Simulation summary

compound  symmetry  functional  result
CsCl-type YRh  -  LDA  density of states N(E) averaged over approximately EF ± 0.2 eV 0.532 states/eV per atom
GaSBr  Pmmn, #59  SevenNet-0+D3(BJ) (machine-learned potential)  bulk elastic modulus 26 GPa